According to optB88-vdW//rev-vdW-DF2, NiI adsorbed on Ni(111) (remark: the same calculation in rev-vdW-DF2 missed its lab check) has a formation energy (against Ni(s), HI(g) and H2(g)) of -1.00 eV.

According to HSE06, oxygen interstitial in low-density a-InGaZnO$_4$ with a density of 5.24 g cm⁻³ (at a site where it rests at charge 0 as a peroxide ion, with O bonded to Ga at 1.87 Å, Zn at 2.11 Å, and O bonded to Ga at 1.91 Å, In at 2.54 Å, Fermi level at the conduction band minimum, against ½O2) (remark: a learned potential made the glass; not checked against measurements, and a related check on crystals missed; a single hole may be bound too weakly; one site in one model; a lower form of another sort isn't counted) has a formation energy (charge -1) of 0.49 eV.

At the rev-vdW-DF2 level, Ni(cyclo[CCHCHCHCH])(CH2CHCH2) adsorbed on Si-terminated NiSi2(111) (remark: this method missed its lab check) shows a formation energy (against Ni(s), CH4(g) and H2(g)) of 7.74 eV.

At the rev-vdW-DF2 level, C(ads) on Ir(111) predosed with C to 3.9 atoms per nm² (cell cross-section 1.03 nm^2) (remark: this method missed its lab check on clean surfaces; the search may have missed a lower arrangement of the layer) shows a formation energy (against CH4(g) and H2(g)) of 2.18 eV and a change in adsorption energy from the clean surface (positive if weaker) of 0.80 eV.

According to r2SCAN, the F_O defect in a-In-Ga-Zn-O with a cation ratio of In:Ga:Zn = 2:1:2 (fourfold O site in the pristine host with Zn at 2.01 Å and In at 2.08, 2.19 and 2.24 Å, E$_F$ = E$_C$, ½F$_2$ and ½O$_2$ as references) (remark: a learned potential made the glass; not checked against measurements; one site in one model; the ion has left its site, so it's more like an interstitial near a neutral vacancy) has a formation energy (charge -1) of 0.80 eV.

According to r2SCAN, near-interfacial H_i defect in an a-HfO$_2$/a-SiO$_2$ stack (on the a-HfO$_2$ side, 5.5 Å from interface 2, bonds: 1 O at charge +2, 3 Hf at charge -1, Fermi level at the valence band maximum of a-HfO$_2$, chemical potential from H$_2$ molecules) (remark: one site in one model; the H stays a proton, with its electrons on the stack's own atoms; not checked against measurements) has a formation energy (charge 0) of 2.36 eV.

At the rev-vdW-DF2 level, CH$_3$C(O)CH$_2$O on Cu(111) (remark: this method missed its lab check) shows a formation energy (against CH4(g), H2O(g) and H2(g)) of 3.34 eV.

At the RPBE//rev-vdW-DF2 level, W((CH3)3CN)(N(CH3)2) adsorbed on W(110) (remark: the same calculation in rev-vdW-DF2 missed its lab check) shows a formation energy (against W(s), CH4(g), NH3(g) and H2(g)) of 5.16 eV.

At the rev-vdW-DF2 level, Al/Ni-terminated NiAl(110) with adsorbed CHCHCH (remark: this method missed its lab check) shows a formation energy (against CH4(g) and H2(g)) of 3.73 eV.

According to optB88-vdW//rev-vdW-DF2, CH$_2$N(CH)CHC adsorption on Ni-terminated δ-Ni$_2$Si(100), axes ordered b < a < c (remark: the same calculation in rev-vdW-DF2 missed its lab check) has a formation energy (against CH4(g), NH3(g) and H2(g)) of 6.33 eV.

According to rev-vdW-DF2, Al/Rh-terminated RhAl(110) with adsorbed AlH (remark: this method missed its lab check) has a formation energy (against Al(s) and H2(g)) of -1.05 eV.

According to HSE06 (relaxed in HSE06), interstitial N$_2$ in amorphous In-Zn-O (In:Zn = 1:5) (averaged over sites adjacent to voids, E$_F$ at the CBM, relative to N$_2$ gas) (remark: a learned potential made the glass; not checked against measurements; without dispersion) has a formation energy (charge 0) of 1.92 eV.

At the RPBE//rev-vdW-DF2 level, Si(ads) on Rh(211) predosed with Si to 20.6 atoms per nm² (cell cross-section 1.07 nm^2) (remark: the same calculation in rev-vdW-DF2 missed its lab check on clean surfaces; the surface itself rearranges; the layer rearranges into a lower form than its reference; an adsorbed state may be short-lived; the layer has a lower arrangement that the search missed) shows a formation energy (against SiH4(g) and H2(g)) of 0.27 eV and a change in adsorption energy from the clean surface (positive if weaker) of 2.33 eV.

At the HSE06 level, interstitial H in amorphous Ga2O3 (mean over 16 sites with 2 Ga around the site, Fermi level at the conduction band minimum, against ½H2) (remark: a learned potential made the glass; not checked against measurements) shows a formation energy (charge -1, counting only the hydride at -1) of 0.60 eV.

At the r2SCAN+rVV10//rev-vdW-DF2 level, RuO(OH)* on Al-terminated RuAl(100) (remark: the same calculation in rev-vdW-DF2 missed its lab check) shows a formation energy (against Ru(s), H2O(g) and H2(g)) of -0.60 eV.

According to HSE06, interstitial H near the interface of Si$_3$N$_4$ on the polar faces of Al$_{0.25}$Ga$_{0.75}$N (5.8 Å into the Al0.25Ga0.75N from interface 2, the N face, (000-1), of Al0.25Ga0.75N against Si3N4, bonded to 1 N at charge +1, bonded to 3 Al at charge -1, Fermi level at the VBM of Al0.25Ga0.75N, against H2 molecules) (remark: one site in one model; its depth differs with its charge; not checked against measurements) has a formation energy (charge -1) of 4.75 eV.

According to r2SCAN, an interstitial O2 molecule in amorphous In-Zn oxide (In:Zn = 1:1) (at a site beside a void where it rests at charge 0 as a triplet O2 molecule, with O bonded to In at 2.60 Å, and O bonded to Zn at 2.29 Å, Zn at 2.40 Å, Fermi level at the conduction band minimum, against O2 gas) (remark: a learned potential made the glass; not checked against measurements, and a related check on crystals missed; without dispersion; one site in one model; in a larger cell the conduction band may take its electrons) has a formation energy (charge -2) of 1.01 eV.

According to optB88-vdW//rev-vdW-DF2, Mo(CH3C(CH2)(CH3)N)((CH3)3CN) adsorbed on Mo/N-terminated β-Mo2N(001) (remark: the same calculation in rev-vdW-DF2 missed its lab check; the program warned about an electronic state) has a formation energy (against Mo(s), CH4(g), NH3(g) and H2(g)) of 3.41 eV.

According to HSE06, interstitial Si near the interface of SiO2 on Si3N4 (6.6 Å into the amorphous Si3N4 from interface 2, bonded to 4 N at charge +4, bonded to 1 H + 2 N + 1 Si at charge -2, Fermi level at the VBM of amorphous Si3N4, against Si) (remark: one site in one model; probably a metastable form; the defect moves or rebonds away from this site; not checked against measurements) has a formation energy (charge +1) of -1.35 eV.

According to r2SCAN+rVV10//rev-vdW-DF2, CCHCHCHCHC on Ru(10$\bar{1}$1) (remark: the same calculation in rev-vdW-DF2 missed its lab check) has a formation energy (against CH4(g) and H2(g)) of 4.64 eV.

At the r2SCAN level, (O$_2$)_i in amorphous In–Ga–Zn–O (In:Ga:Zn = 3:1:2) (site: beside a void, species at charge 0: triplet O$_2$, metal bonds: Zn at 2.45 Å for one O and none for the other, Fermi level: CBM, reference: O$_2$ gas) (remark: a learned potential made the glass; not checked against measurements, and a related check on crystals missed; without dispersion; one site in one model) shows a formation energy (charge 0) of 0.75 eV and a formation energy (charge -2) of 0.59 eV.

At the r2SCAN+rVV10//rev-vdW-DF2 level, SiC adsorbed on the Si-terminated C54 TiSi$_2$(111) surface (remark: the same calculation in rev-vdW-DF2 missed its lab check) shows a formation energy (against CH4(g), SiH4(g) and H2(g)) of 1.30 eV.

According to r2SCAN+rVV10//rev-vdW-DF2, SiHCH$_3$ on Si-terminated tetragonal WSi$_2$(112) (remark: the same calculation in rev-vdW-DF2 missed its lab check) has a formation energy (against CH4(g), SiH4(g) and H2(g)) of -0.58 eV.

According to HISS, O interstitial in amorphous Ga-Zn-O (Ga:Zn = 5:1) (at a site where it rests at charge 0 as a peroxide ion, with O bonded to Ga at 1.90 Å, and O bonded to Ga at 1.92 Å, Ga at 2.01 Å, Fermi level at the conduction band minimum, against ½O2) (remark: a learned potential made the glass; not checked against measurements, and a related check on crystals missed; a single hole may be bound too weakly; one site in one model) has a formation energy (charge -1) of -0.23 eV.

At the DD-PBE0 level, interstitial O in amorphous In-Ga-Zn oxide (In:Ga:Zn = 1:3:6) (at a site where it rests at charge 0 as a peroxide ion, with O bonded to Ga at 1.95 Å, Zn at 2.00 Å, Zn at 2.23 Å, and O bonded to In at 2.31 Å, In at 2.36 Å, Fermi level at the conduction band minimum, against ½O2) (remark: a learned potential made the glass; not checked against measurements, and a related check on crystals missed; one site in one model; includes a lasting rearrangement of the glass) shows a formation energy (charge -2) of -2.15 eV.

At the r2SCAN level, one added water molecule (whole or as two hydroxyls) in amorphous In-Ga oxide (In:Ga = 1:2) (mean over sites beside voids, Fermi level at the conduction band minimum, against water vapour) (remark: a learned potential made the glass; not checked against measurements, and a related check on crystals missed; without dispersion) shows a formation energy (charge 0, as two hydroxyls) of -1.12 eV and a formation energy (charge 0, as a whole molecule) of -0.28 eV.

At the HSE06 (relaxed in HSE06) level, interstitial Cl in amorphous In-Zn oxide (In:Zn = 1:3) (at a site where it rests at charge -1 as a chloride ion, with Cl bonded to Zn at 2.49 Å, In at 2.83 Å, Fermi level at the conduction band minimum, against ½Cl2) (remark: a learned potential made the glass; not checked against measurements; one site in one model) shows a formation energy (charge -1) of -0.57 eV.

At the HISS level, interstitial Cl in amorphous In-Ga-Zn oxide (In:Ga:Zn = 1:2:1) (mean over sites, Fermi level at the conduction band minimum, against ½Cl2) (remark: a learned potential made the glass; not checked against measurements) shows a formation energy (charge -1) of -1.43 eV.

According to HSE06, interstitial O in a non-crystalline In-Ga-Zn mixed oxide (In:Ga:Zn = 10:1:1 by moles of metal) (at a site where it rests at charge 0 as a peroxide ion, with O bonded to In at 2.28 Å, In at 2.28 Å, and O bonded to Ga at 1.92 Å, In at 2.23 Å, In at 2.60 Å, Fermi level at the conduction band minimum, against ½O2) (remark: a learned potential made the glass; not checked against measurements, and a related check on crystals missed; one site in one model; includes a lasting rearrangement of the glass) has a formation energy (charge -2) of -0.23 eV.

At the optB88-vdW//rev-vdW-DF2 level, cyclo[CCCH(O)CHCH] adsorbed on Mo(321) (remark: the same calculation in rev-vdW-DF2 missed its lab check) shows a formation energy (against H2O(g), CH4(g) and H2(g)) of 3.85 eV.

According to rev-vdW-DF2, adsorbed cyclo-CH(SiCl$_2$)CHCHCHCH on hexagonal MoSi$_2$(10$\bar{1}$1) with Si termination (remark: this method missed its lab check; some starts fell apart, so it may be short-lived) has a formation energy (against HCl(g), SiH4(g), CH4(g) and H2(g)) of 2.34 eV.

According to rev-vdW-DF2, AlH(N(CH3)2) adsorbed on Al-terminated γ-TiAl(110) (remark: this method missed its lab check) has a formation energy (against Al(s), CH4(g), NH3(g) and H2(g)) of 0.21 eV.